Computed values

Task: estimate the r²SCAN result for GaIn₃N₄ (space group Cm).
Answer: density ρ 6.74 g/cm^3, ΔE vs. competing phases 46 meV per atom and cohesive energy 3.83 eV/atom

Task: estimate the rev-vdW-DF2 result for Y3Ti2N4 (space group P-3m1).
Answer: density ρ 5.62 g/cm^3, ΔE vs. competing phases 191 meV per atom and N(EF) 0.54 per eV per atom

Task: estimate the r²SCAN result for BiGdTe₃ (space group R3m).
Answer: density ρ 6.88 g/cm^3, ΔE vs. competing phases 31 meV per atom and cohesive energy 3.55 eV/atom

Q: What does r2SCAN+rVV10 give for SnMgCu₂Te₄ (space group I4̄)?
A: The density ρ is 5.50 g/cm^3, the ΔE vs. competing phases is 30 meV per atom and the cohesive energy is 3.30 eV/atom.

Q: What does r²SCAN give for WV₇ (space group Im3̄m)?
A: The density ρ is 8.23 g/cm^3, the ΔE vs. competing phases is 10 meV per atom, the cohesive energy is 5.10 eV/atom and the N(EF) is 1.43 per eV per atom.

Task: estimate the r²SCAN result for CdSrS₂ (space group Pnma).
Answer: density ρ 4.47 g/cm^3, ΔE vs. competing phases 51 meV per atom and cohesive energy 3.78 eV/atom

Q: What does r²SCAN give for Ir₂MgSi₂ (space group I4/mmm)?
A: The density ρ is 9.81 g/cm^3, the ΔE vs. competing phases is 48 meV per atom, the cohesive energy is 5.76 eV/atom and the N(EF) is 0.26 per eV per atom.

Q: What does r²SCAN give for Sn₄Mg₄Ba₃ (space group Immm)?
A: The density ρ is 4.84 g/cm^3, the ΔE vs. competing phases is 25 meV per atom, the cohesive energy is 2.97 eV/atom and the N(EF) is 0.11 per eV per atom.

Q: What does r²SCAN give for Y3Mg2Cu3 (space group P63/mcm)?
A: The density ρ is 4.94 g/cm^3, the ΔE vs. competing phases is 30 meV per atom, the cohesive energy is 3.63 eV/atom and the N(EF) is 0.68 per eV per atom.

Task: estimate the r2SCAN+D4 result for As₂Te₂Se (space group R3̄m).
Answer: density ρ 5.99 g/cm^3 and ΔE vs. competing phases 5 meV per atom

Task: estimate the r2SCAN+rVV10 result for 24R-SiC (space group R3m).
Answer: density ρ 3.23 g/cm^3, ΔE vs. competing phases -324 meV per atom and cohesive energy 6.59 eV/atom
When SiC (phase not stated) is measured, the cohesive energy is 1230 kJ/mol (enthalpy of atomization). When SiC (α, P63mc) is measured, the density is 3.2 g/cm³ (ceramic, sintered).

Task: estimate the optB86b-vdW result for YCuAs2 (space group P4/nmm).
Answer: density ρ 6.77 g/cm^3, ΔE vs. competing phases -47 meV per atom and N(EF) 0.22 per eV per atom